Computed values

* bare Ge(100) slab with p(2×2) dimer buckling, surface Ge atom (bonded to 3 Ge, and to C of the adsorbate; 0.4 Å below the adsorbate-free surface's top heavy atom) beside reacted AlMe3 (split into C2H6Al (on Ge) and CH3 (on Ge)), adsorption density 0.78 nm⁻²: r2SCAN on r2SCAN+rVV10 geometries (remark: other products may be lower) atoms-in-molecules (AIM) charge on Ge in the ground state 0.40 e, Q_Bader of Ge (final state, incl. core-hole charge) 0.07 e